Calculated properties

crystal & case & theory & remark & net unpaired spin inside the atomic Voronoi polyhedron [electrons] \\
\hline
c-Si & substitutional rhenium impurity, charge 0, spin 1/2, about D2d symmetry, nucleus: Si with 4 Si at 2.35 to 2.37 Å, 3.86 Å from the atom with the most spin, mean of 4 alike & PBEsol on HSE06 geometries & another electronic state than HSE06's; not a gapped ground state in this method & 0.003 \\
m-HfO2 & titanium-for-hafnium substitution, charge -2, spin 1, about C1 symmetry, nucleus: Hf with 7 O at 2.06 to 2.25 Å, 4.02 Å from the atom with the most spin & DD-PBE0 on HSE06 geometries & - & 0.004 \\